DFT results

1. a-SiO2 with an OH site density of 4.1 sites/nm², reaction Ru(C6H6)(chd) → Ru(C6H6)* + chd (Ru(C6H6)(chd) = (benzene)(1,3-cyclohexadiene)ruthenium) at a full inhibitor layer of acetic acid (bound by AcOH + OH* → C2H3O2* + H2O; 3.4 per nm²), less one molecule per cell,, 1.45 nm² slab cell, gas phase at 10 Pa: transition-state theory on HSE06-D3(BJ)//r2SCAN+rVV10 (remark: not checked against measurements; from a constrained structure, not a true saddle; one patch of a glass that a learned potential made; the constraint may raise the top; the slab has a lower form; the true top may be higher; with estimated vibrations) log10 of net reaction events per site per second at 150 °C, disregarding competing reactions -30.0, log10 of net reaction events per site per second at 250 °C, disregarding competing reactions -24.5, log10 of net reaction events per site per second at 350 °C, disregarding competing reactions -20.8
2. bromellite (BeO), substitutional B on the Be site (B_{Be}), minimum-energy configuration at every charge state: DFT-r2SCAN (remark: not checked against measurements) lowest principal value of the defect elastic dipole, q = -3, Fermi energy at the valence-band maximum (expansion positive) 12.5 eV, elastic dipole P_mid (intermediate eigenvalue, positive for outward expansion of the crystal), charge -3, EF = VBM 27.0 eV, highest principal component of the elastic dipole tensor, P_max (charge state -3, Fermi level at the valence band maximum, positive for expansion of the host) 46.1 eV
3. 4H-SiC, substitutional Al on the Si site (Al_{Si}), 4H polytype, charge 0, spin 1/2, on the hexagonal site of Si, about C1 symmetry, nucleus: Si with 4 C at 1.85 to 1.90 Å, 1.85 Å from the atom with the most spin, mean of 2 alike: PBEsol on HSE06 geometries (remark: the cell is far too small for this state; sensitive to the k-mesh; the isotropic part lacks core polarization) isotropic part of the ²⁹Si hyperfine tensor 5.23 MHz, axial spin-dipolar term b of the ²⁹Si A-tensor (A∥ = a_iso + 2b) -0.30 MHz
4. single O adatom on clean tetragonal W2N(001) (β-Mo2N structure): rev-vdW-DF2 (remark: the same calculation in r2SCAN+rVV10 missed its lab check on barriers; the surface is metastable, as it has a lower form) minimum activation energy for surface diffusion by hopping 0.510 eV, activation energy for surface diffusion by hopping, second-lowest-barrier direction 0.649 eV
5. gas-phase reaction NiCl2(tmeda) → NiCl2 + tmeda, tmeda: tetramethylethylenediamine: a collision-limit estimate on PBE0-D3(BJ) (remark: not checked against measurements) upper-limit estimate of log10(k∞ / s⁻¹) at T = 200 °C -5.7, upper-limit estimate of log10(k∞ / s⁻¹) at T = 300 °C -1.5, upper-limit estimate of log10(k∞ / s⁻¹) at T = 400 °C 1.4
6. rutile GeO2 [P42/mnm, #136], substitutional Ti on the Ge site (Ti_{Ge}), charge 0, atom: O with 2 Ge at 1.88 to 1.90 Å and 1 Ti at 1.93 Å, 1.9 Å from the defect: r2SCAN ΔSCF (remark: such values missed their lab check) O 1s XPS chemical shift relative to the defect-free host -0.33 eV, initial-state contribution to the O 1s core-level shift relative to the perfect crystal -0.14 eV, final-state term of the O 1s CLS (referenced to the defect-free bulk) -0.19 eV
7. a shorted capacitor of wurtzite Al0.67Sc0.33N (0001) between Al(111) electrodes, 8 cation planes thick, ordered alloy with zigzag chains of the rarer cation, fcc Al strained to fit the film, abrupt single-domain model, with 1 N removed and 1 O added for each outermost cation at its top interface: PBEsol on r2SCAN+rVV10 geometries (remark: not checked against measurements; an electrode reconstructed; carriers spilled into the film in r2SCAN+rVV10, so barriers and fields reflect a pinned band edge, not the interface) ferroelectric modulation of the two-interface mean electron barrier (P↑ minus P↓) -0.61 eV
8. beta-Ga2O3 [C2/m], interstitial Ga, charge +3, on the Ga site with 6 O at 1.94 to 2.08 Å: DFT-r2SCAN (remark: such values missed their lab check, which had only other elements) initial-state Ga 2p BE shift vs. pristine bulk (one atom, 1.4 Å from defect center) 2.13 eV, initial-state Ga 2p BE shift vs. pristine bulk (one atom, 1.5 Å from defect center) 1.76 eV, initial-state Ga 2p core-level binding-energy shift relative to the perfect crystal, averaged over 2 atoms 3.4 Å from the defect center 1.00 eV, initial-state Ga 2p BE shift vs. pristine bulk (one atom, 3.6 Å from defect center) 0.91 eV, initial-state Ga 2p BE shift vs. pristine bulk (one atom, 3.7 Å from defect center) 1.50 eV, initial-state Ga 2p core-level binding-energy shift relative to the perfect crystal, averaged over 2 atoms 3.8 Å from the defect center 1.33 eV
9. C [Fd-3m], under a constant hydrostatic pressure of 4 GPa, in shear on (111) along [11-2], other stresses relaxed, stress and strain counted from the hydrostatic state: RPBE (remark: not checked against measurements) theoretical strength in shear τth (first local maximum of the Cauchy stress) 90.7 GPa, γ_eng at τ_peak 31.5 %
10. the aqueous cleavage of the Ge-Si bond of Ge(SiH3)(OH)2-SiH3 (a cluster model of SiGe) by HF2⁻, 2 further explicit waters, etchant at 1 mol/L, associative path: r2SCAN-D4/SMD//B3LYP-D4 (remark: this method missed its lab check; the change with temperature is unreliable; ωB97M-V's barriers for Ge and SiGe are far above those from measured etch rates) per-bond log10 TST rate (rate in s⁻¹) for 1 M etchant at T = 80 °C -7.9
11. amorphous In-Zn oxide (In:Zn = 5:1), In atom (bonded to 6 O; 3.48 Å from the defect) at interstitial H (charge -1; as a hydroxyl; nearest metals In at 2.5 Å, In at 2.6 Å, In at 2.6 Å, In at 2.7 Å and In at 3.0 Å): DFT-r2SCAN (remark: such values missed their lab check, which had only other elements; a learned potential made the glass; it may ionize in a larger cell; metals trap two of the electrons, and in HSE06 such forms are almost never as stable as charge +1; includes a lasting rearrangement of the glass) ¹¹⁵In NQCC (C_Q) 277 MHz, quadrupole asymmetry parameter η 0.62
12. MgO(100)-supported Ta_5 cluster (bare support), lowest-energy isomer identified, without surface reaction: rev-vdW-DF2 (remark: the same calculation in r2SCAN+rVV10 missed its lab check; the program warned about an electronic state) average adatom–adatom binding energy per atom of the cluster, isolated-adatom reference (positive = attractive) 3.57 eV, dissociation energy for loss of one atom as an isolated adatom 4.91 eV, E_form per atom (vs. bulk metal) 2.79 eV, binding energy per atom relative to free atoms (positive = bound) 5.47 eV, energy required to break up into separate 3- and 2-atom clusters on the surface 6.05 eV
13. amorphous indium gallium zinc oxide with an atomic ratio of In:Ga:Zn = 3:1:1, O atom (bonded to 2 In, 1 Ga and 1 Zn; 3.89 Å from the defect) at interstitial H (charge +1; as a hydroxyl; nearest metals In at 2.4 Å, In at 2.5 Å, In at 2.6 Å, Ga at 3.1 Å and In at 3.1 Å): DFT-r2SCAN (remark: not checked against measurements; a learned potential made the glass; without the cell's charged background, about 0.2 eV higher per unit of positive charge; with the core hole its sign may differ) O 1s BE shift (initial state only) vs. mean O BE of the defect-free film 0.67 eV, initial-state O 1s core-level binding energy shift relative to the same atom in the defect-free structure 0.03 eV
14. bare TiN(100), reaction [C5H7O2]* + Mo(PhEt)2 → [C5H7O2]Mo(PhEt)* + PhEt (Mo(PhEt)2 = bis(ethylbenzene)molybdenum) at a full inhibitor layer of acetylacetone (enol) (bound by Hacac → C5H7O2* + ½ H2; 3.4 per nm²), 1.78 nm² cell: optB88-vdW//r2SCAN+rVV10 (remark: not checked against measurements; a higher saddle may lie on the way; from a constrained structure, not a true saddle) apparent activation energy relative to the separated reactants 3.47 eV, activation energy Ea referenced to the adsorbed state 4.36 eV
15. ZrSiO4 [I41/amd], N on O's site, charge 0, spin 1/2, about Cs symmetry, nucleus: O with 1 Si at 1.62 Å and 2 Zr at 2.13 to 2.27 Å, 2.81 Å from the atom with the most spin, mean of 2 alike: DD-PBE0 on HSE06 geometries ¹⁷O hyperfine coupling (Axx + Ayy + Azz)/3 -2.36 MHz, uniaxial hyperfine constant b of the oxygen-17 nucleus (A∥ = a + 2b) -2.63 MHz, atomic spin population (Voronoi partitioning) 0.013 electrons
16. gaseous PClBr2⁻, doublet, anion of: dibromochlorophosphine: ωB97X-D3(BJ) zero-point energy 0.073 eV
17. Si(100)-(2×1), with one Cl on each dimer atom, one impact of a neutral 35 eV Ar atom, incident along the normal, aimed at a point 0.1 Å from the highest Si atom, on a line that passes 0.75 Å from Cl 1.9 Å above the top and 0.10 Å from Si at the top, slab at 0 K, depths below the host's highest atom, negative above it: r2SCAN molecular dynamics (remark: one trajectory, not a mean) slab kinetic energy at 31.4 fs 20.97 eV, slab kinetic energy at 41.3 fs 22.62 eV, slab kinetic energy at 83.2 fs 18.60 eV, slab kinetic energy at 155.2 fs 9.44 eV, slab kinetic energy at 215.2 fs 9.33 eV, slab kinetic energy at 269 fs 12.62 eV
18. amorphous In-Ga-Zn oxide (In:Ga:Zn = 1:2:1), O atom (bonded to 2 In and 1 Ga; 2.65 Å from the defect) at an O vacancy holding one H (charge +1; as H on metal; the missing O was bonded to 3 Ga; nearest metals Ga at 1.9 Å, Ga at 2.3 Å, Ga at 2.3 Å, Zn at 2.5 Å and Ga at 3.4 Å): HSE06 on r2SCAN geometries (remark: such values missed their lab check; a learned potential made the glass) oxygen-17 quadrupolar coupling C_Q 5.50 MHz
19. AsH3/H(1 ML, fcc)/Ru(0001), adsorbed without dissociation, 0.99/nm²: r2SCAN+rVV10 (remark: not checked against measurements) Ead (negative values indicate attraction to the surface) -0.27 eV
20. reaction star-C4* → CCC* + C* on Al/Sc-terminated Al3Sc(111), star-C4: three bare carbon atoms around a fourth: harmonic transition-state theory on RPBE//rev-vdW-DF2 (remark: an adsorbed atom has sunk below the surface) 300 °C reverse rate constant per site at unit coverages, log10(k/s⁻¹) -6.5
21. PSG with a cation fraction P/(P + Si) of 1/9 (model Si32P4O74), reaction Si-O + H2O → Si-OH + H-O of one molecule with one Si-O bond, at one 1.65 Å bond picked for a low product, with the attacked Si bonded to 4 O, and the leaving O to 1 P and 1 Si at an angle of 130° to the bond, in the product: r2SCAN+rVV10 (remark: the glass is a bond-switching model) Bader charge on Si at the site of attack 3.26 e, Bader charge on the leaving O atom -1.46 e, Bader charge q of the O from the incoming molecule -1.47 e, Bader charge on the transferred H atom 0.69 e
22. gas-phase Bi(NH2)3 fragmentation yielding Bi(NH2)2 and NH2: CCSD(T)//ωB97X-D3(BJ) (remark: not checked against measurements) bond cleavage energy at 0 K 2.50 eV
23. amorphous InGaZnO4 of low density (4.75 g/cm³), O atom (neighbours Ga at 1.84 Å (which has 4 O), Zn at 1.88 Å (3 O), Ga at 1.98 Å (3 O); 3.1 Å from the defect) at an O vacancy (charge 0; the missing O was bonded to 1 Ga and 2 Zn; nearest metals Ga at 1.5 Å, Zn at 1.7 Å, Zn at 2.8 Å, In at 3.1 Å and Ga at 3.6 Å), 1 eV broadening, energy scale calibrated to ZnO's measured peak: r2SCAN with a full core hole (remark: such values missed their lab check; a learned potential made the glass) O K-edge absorption onset at a cross section of 0.25 Mb 531.84 eV, O K-edge absorption centroid position in the 528–548 eV window 538.34 eV, photon energy of the 1st of 3 absorption maxima at the oxygen K edge 534.1 eV, O K-edge NEXAFS peak energy (2nd peak out of 3) 537.6 eV, O K-edge absorption peak energy (3rd of 3 peaks) 540.3 eV
24. a stack of Al2O3 on In0.5Ga0.5As(110), interface 1, the upper (110) face of In0.5Ga0.5As against Al2O3: TASK (remark: one small model of the interface; the alloy is an ordered stand-in; the same calculation in HSE06 missed its lab check) valence band discontinuity, Ev(In0.5Ga0.5As) − Ev(amorphous Al2O3) 3.78 eV, ΔEC = EC(a-Al2O3) − EC(In0.5Ga0.5As) 1.51 eV
25. isolated Ge⁰–Rh⁰ atom pair, for the lowest state found, signed by the polarity of the rhodium end: scalar-relativistic r2SCAN dipole moment with the atoms 0.7 Å apart -2.38 D, dipole moment with the atoms 0.8 Å apart -2.37 D, dipole moment with the atoms 0.9 Å apart -0.83 D, dipole moment with the atoms 1 Å apart -0.04 D, dipole moment with the atoms 1.1 Å apart -2.57 D, dipole moment with the atoms 1.2 Å apart -2.05 D
26. gas-phase dissociation BCpCl2 → BCpCl + Cl: PBE0-D3(BJ)//ωB97X-D3(BJ) (remark: not checked against measurements) bond cleavage energy at 0 K 4.78 eV
27. (10-14) surface of NiCl2, reaction Ni* + 2 Cl* + 2 pyridine(g) → Ni vacancy + NiCl2(py)2(g) (py = pyridine) at a top Ni atom (originally bonded to 5 Cl), A = 1.44 nm² per surface cell: r2SCAN+rVV10 (remark: not checked against measurements; a structure isn't fully relaxed; another spin state is close in energy) net reaction energy per atom removed 0.70 eV
28. a-InGaO (In:Ga = 2:1), O atom (bonded to 3 In and 1 Ga at 1.96 to 2.27 Å), defect-free, melt-quenched sample 2: r2SCAN with semicore states (remark: such values missed their lab check; a learned potential made the glass) oxygen-17 quadrupolar coupling C_Q -2.40 MHz
29. amorphous Al2O3 with 7.2 OH per nm², reaction O-H* + AlMe2(OiPr) → O-AlMe2* + iPrOH (AlMe2(OiPr) = isopropoxodimethylaluminium) at a full inhibitor layer of acetylacetone (enol) (bound by Hacac + OH* → C5H7O2* + H2O; 3.6 per nm²), 1.11 nm² cell, gas at 10 Pa: transition-state theory on optB88-vdW//r2SCAN+rVV10 (remark: not checked against measurements; one patch of a glass that a learned potential made; the slab has a lower form; with estimated vibrations) log10 of the forward rate constant from the adsorbed state (s⁻¹) at 250 °C -7.4
30. a-HfO2 with an OH site density of 6.7 sites/nm², reaction imidazole → N2C3H3* + H* (by N-H scission), slab cell with a surface area of 1.19 nm²: HSE06-D3(BJ)//r2SCAN+rVV10 (remark: r2SCAN+rVV10 missed its lab check on barriers; one patch of a glass that a learned potential made) activation energy Ea referenced to the adsorbed state 0.70 eV, apparent activation energy relative to the separated reactants -0.87 eV
31. TiN(111) having a complete layer of O at the next N positions with H on one O in three, as against amorphous HfO2 with 6.7 OH/nm², initial uptake of tetrakis(dimethylamido)hafnium after the inhibitor (dimethylamino)trimethylsilane (100 Pa; a full layer wherever it stays), 10 Pa precursor partial pressure: transition-state theory on r2SCAN+rVV10 (no better than guessing on published processes) (remark: this method missed its lab check on sticking probabilities; first steps on ideal surfaces, not a film's selectivity; one patch of a glass that a learned potential made; the limits are for a further step that takes 1 s or no time; this approach missed its lab check on selectivity; uptake on HfO2 is rough; uptake on oxidised TiN is rough) lower bound on log₁₀(r_TiN,ox/r_HfO2) for oxidized TiN at 150 °C 4.8, lower bound on log₁₀(r_TiN,ox/r_HfO2) for oxidized TiN at 250 °C 6.0, upper limit of log10 of the uptake rate on oxidised TiN over that on HfO2 at 150 °C 17.7, upper limit of log10 of the uptake rate on oxidised TiN over that on HfO2 at 250 °C 16.7
32. InP [P63mc, #186], prismatic SF lying in the (11-20) plane, displacement vector 1/2[1-101]: PBEsol on r2SCAN geometries (remark: not checked against measurements) fault energy per unit area 373 mJ/m²